Computed values

Formula, Symmetry, System, Functional, Remark, Result
KAl2Ge2, I4/mmm, -, r2SCAN, -, density 3.26 g/cm³; decomposition energy (negative if stable) 9 meV atom⁻¹; cohesion energy 3.33 eV atom⁻¹; DOS at the Fermi level 0.33 per eV per atom
monoclinic Ti2SrO5, C2, -, HSE06, -, theoretical smallest direct gap 4.18 eV; theoretical band gap with SOC 3.55 eV
tetragonal TiBa2Si2O8, P4bm, -, r2SCAN+U, -, hydrostatic charge constant (d_h) 5.6 pC/N; algebraically smallest principal piezoelectric strain constant under a polar-axis field -1.0 pC/N; maximum shear-mode piezoelectric charge coefficient 46.3 pC/N; maximum thickness-shear electromechanical coupling coefficient k² 26.9 %
orthorhombic Co4Zr3Ge2Si2, Immm, gap: HSE06, an index that was given by hand, with an index that was given by hand, "mask ΔBF between two pitches 11.6 nm; absorber thickness for OD = 3 at λ = 193 nm 49 nm; contrast for dense lines and spaces on the mask 92.1 %; film refractive index at 193 nm 1.20; k (film, λ = 193 nm) 2.28"
rhombohedral YScB2O6, R-3, -, Boltzmann equation in r2SCAN, -, "wave-like tunneling fraction of the lattice thermal conductivity at 300 K from the Boltzmann transport equation with r2SCAN 4.02 %; κ_L,max/κ_L,min at 300 K (r2SCAN, BTE) 1.23; lattice thermal conductivity along the least conductive direction at 300 K (BTE, r2SCAN) 7.61 W m-1 K-1; average frequency-normalised phonon broadening at 300 K at the r2SCAN level 1.7 %; average lattice thermal conductivity at 300 K from the Boltzmann transport equation with r2SCAN 8.75 W m-1 K-1"
cubic GaNi3Sc4(321), Im-3m, nonmagnetic calculation, r2SCAN, -, surface formation energy 1.48 J/m2
tetragonal BeAg2SiS4, I-4, -, r2SCAN+rVV10, -, minimum optical phonon frequency at q = 0 36 cm^-1; wavenumber of the highest vibrational mode at the Brillouin zone center with TO–LO splitting 577 cm^-1; largest principal static dielectric constant 8.46
Ca2VO3, Immm, -, HSE06, -, theoretical smallest direct gap 0.41 eV
tetragonal SnHgCuAgTe4, I-4, -, r2SCAN+rVV10, -, heat of formation -0.15 eV atom⁻¹
rhombohedral GaCo4Fe2Si(01-15), R-3m, -, r2SCAN, -, electron work function 4.57 eV
CsK2Ho(PO4)2, P-3m1, -, "HSE06, on the structure from r2SCAN, of the electrons alone, at long wavelengths", -, index of refraction calculated with HSE06 1.617; optical birefringence from the HSE06 hybrid functional 0.017
orthorhombic CuRhCa, Ima2, -, r2SCAN, -, magnetic moment 0.00 Bohr magnetons per atom
rhombohedral ScMg2SbO6, R3, -, r2SCAN, -, electronic dielectric permittivity ε_el (r2SCAN meta-GGA) 3.68
tetragonal Bi3Pd12Mn(101), P4/mmm, -, r2SCAN, -, surface formation energy 1.37 J/m2
tetragonal Co2YB2C(101), I4/mmm, nonmagnetic calculation, PBEsol, -, electron work function 2.97 eV
Zn2Ge3O8, P4332, -, r2SCAN, -, "largest principal value of the r2SCAN BTE lattice thermal conductivity tensor at 300 K 10.97 W m-1 K-1; κ_L(isotopically pure)/κ_L(natural) − 1 (r2SCAN, 300 K) 1.16 %"
rhombohedral Sc4BS3(01-18), R-3m, -, r2SCAN, -, electron work function 3.24 eV
monoclinic MoY2O6, C2/c, -, "r2SCAN+U, of the electrons alone, at long wavelengths", -, birefringence Δn 0.079; refraction index 2.099
YSbO4, P-1, "temperature: 300, mass of: Y, mass: 209.0", "Boltzmann equation in r2SCAN, with Y's mass set to 209", -, "relative coherence contribution to the lattice thermal conductivity at 300 K (BTE, r2SCAN, one element's mass changed) 6.96 %; four-phonon contribution to the total scattering rate of heat-carrying phonons at 300 K with one element's mass modified (BTE, r2SCAN) 7.3 %; phonon MFP at 50% κ_L accumulation at 300 K from the r2SCAN BTE with the atomic mass of one element modified 49.7 nm; r2SCAN phonon thermal conductivity in the a direction at 300 K from Boltzmann transport theory with one element's mass artificially altered 5.39 W m-1 K-1; r2SCAN lattice thermal conductivity κ_lat in the b direction at 300 K from the Boltzmann transport equation with one element's mass altered 5.30 W m-1 K-1; lattice thermal conductivity along the c axis at 300 K (BTE, r2SCAN, one element's mass modified) 3.73 W m-1 K-1"
monoclinic CoK2O2, P2_1/c, -, "Meep, on r2SCAN+U with the gap of HSE06", -, 365 nm extinction ratio as a wire-grid polarizer 0.0 dB; transmission of the wire grid at 365 nm 96 %
cubic AlTb3, Pm-3m, -, r2SCAN, 4f moments left out; the magnetic order is undecided, maximum local moment m_max 0.16 μ_B; magnetization 0.08 T; absolute value of the spin polarization at E_F 5 %; FM stabilisation energy against the most favourable competing order 2 meV per magnetic atom
monoclinic Fe2(C2O4)(HPO4)2·4H2O, P2_1/c, -, r2SCAN+U, -, elastic shear modulus 17 GPa; Young's modulus E 43 GPa
tetragonal In4S, I4/m, -, r2SCAN+rVV10, -, density 6.73 g/cm³; decomposition energy (negative if stable) 145 meV atom⁻¹; cohesion energy 2.87 eV atom⁻¹; DOS at the Fermi level 0.42 per eV per atom
orthorhombic AgCaAs2, Pnma, -, linear response in r2SCAN, -, electron-phonon coupling parameter λ_el-ph 0.60
monoclinic CsPO3 (caesium metaphosphate), P2_1/c, -, r2SCAN+rVV10, -, largest principal value of the r2SCAN BTE lattice thermal conductivity tensor at 300 K 3.56 W m-1 K-1
tetragonal CdAg2O4, I4_1/a, -, r2SCAN+U, -, elastic shear modulus 45 GPa; Young's modulus E 121 GPa
trigonal Cd2EuI6, P-31m, temperature: 300, r2SCAN+rVV10, -, "Γ_4ph/Γ_total of heat-carrying phonons at 300 K (r2SCAN, BTE) 13.2 %; phonon mean free path at 50% cumulative lattice thermal conductivity at 300 K (BTE, r2SCAN) 15.6 nm"
WSi2O6, C2/c, -, r2SCAN+U, -, atomic volume 12.3 A^3/atom
rhombohedral Bi3SbTe6, R3m, -, "r2SCAN, of the electrons alone, at long wavelengths", -, birefringence Δn 1.120; refraction index 5.137
monoclinic CoZr2Si2, C2/m, -, time-dependent r2SCAN, -, energy loss at the strongest EEL peak by time-dependent density functional theory 19.0 eV
Y2Cu2Si3, Cmcm, -, r2SCAN, -, atomic volume 17.1 A^3/atom
hexagonal SnTi2N, P6_3/mmc, -, G0W0 from r2SCAN, -, τ_e at 2 eV (G₀W₀) 3.8 fs; hot-electron inelastic mean free path at 2 eV calculated with G0W0 1.1 nm; hot-electron inelastic mean free path at 5 eV calculated with G0W0 0.59 nm; hot-hole lifetime at 2 eV (G0W0) 5.4 fs; G0W0 hole inelastic mean free path at 2 eV 2.1 nm